Neutral V<sub>Ge</sub> in GeHfMg<sub>2</sub>O<sub>6</sub> in No. 146 (calculated in a cell of 40 atoms) was studied in r2SCAN meta-GGA, where its mean outward shift of the defect site's first shell of neighbours equals 0.268 Å and its largest shift of a host atom equals 0.346 Å. Within PBE+D3(BJ), neutral V<sub>Te</sub> in PtTe<sub>2</sub> in No. 164 (calculated in a cell of 27 atoms) is found to have a mean outward shift of the defect site's first shell of neighbours of 0.108 Å and a largest shift of a host atom of 0.226 Å. A neutral Cl vacancy in Cs2Tl2Cl3F3 in R3m (30-atom cell) was studied in DFT (PBE), where its mean outward shift of the defect site's first shell of neighbours equals -0.121 Å and its largest shift of a host atom equals 1.169 Å. Neutral Sn<sub>Si</sub> (next to 3 Si and 1 Sn) in Si<sub>2</sub>Sn in No. 12 (calculated in a cell of 36 atoms) was studied in DFT (PBE), where its mean outward shift of the defect site's first shell of neighbours equals 0.174 Å and its largest shift of a host atom equals 0.181 Å. Within PBE+D3(BJ), neutral V<sub>Mo</sub> in MoS<sub>3</sub>SeTa in No. 156 (calculated in a cell of 24 atoms) is found to have a mean outward shift of the defect site's first shell of neighbours of 0.020 Å and a largest shift of a host atom of 0.436 Å. Within DFT (PBE), neutral Ag<sub>Cu</sub> in AgCuO in No. 67 (calculated in a cell of 24 atoms) is found to have a mean outward shift of the defect site's first shell of neighbours of 0.226 Å and a largest shift of a host atom of 0.231 Å. Neutral Nb<sub>Si</sub> (site 2 of 2) in NbO<sub>8</sub>ScSi<sub>2</sub> in No. 119 (calculated in a cell of 36 atoms) was studied in DFT (PBEsol), where its mean outward shift of the defect site's first shell of neighbours equals 0.169 Å and its largest shift of a host atom equals 0.181 Å. Within DFT (PBEsol), a neutral Al vacancy (4-fold site) in Al4SnO8 in C2/m (39-atom cell) is found to have a mean outward shift of the defect site's first shell of neighbours of 0.142 Å and a largest shift of a host atom of 0.256 Å. Neutral V<sub>Ge</sub> (site 1 of 3) in Ge<sub>3</sub>N<sub>8</sub>Si<sub>2</sub>Sn in No. 6 (calculated in a cell of 28 atoms) was studied in DFT (PBE), where its mean outward shift of the defect site's first shell of neighbours equals -0.011 Å and its largest shift of a host atom equals 0.337 Å. Within DFT (PBE), neutral V<sub>As</sub> (site 1 of 5) in Al<sub>8</sub>As<sub>5</sub>P<sub>3</sub> in No. 8 (calculated in a cell of 32 atoms) is found to have a mean outward shift of the defect site's first shell of neighbours of -0.197 Å and a largest shift of a host atom of 0.471 Å. Neutral V<sub>Te</sub> in Al<sub>4</sub>BaPbTe<sub>8</sub> in No. 89 (calculated in a cell of 28 atoms) was studied in DFT (PBE), where its mean outward shift of the defect site's first shell of neighbours equals -0.248 Å and its largest shift of a host atom equals 0.407 Å. Neutral V<sub>Sn</sub> (site 2 of 3) in GeO<sub>8</sub>Sn<sub>3</sub> in No. 47 (calculated in a cell of 24 atoms) was studied in DFT (PBEsol), where its mean outward shift of the defect site's first shell of neighbours equals 0.023 Å and its largest shift of a host atom equals 0.044 Å.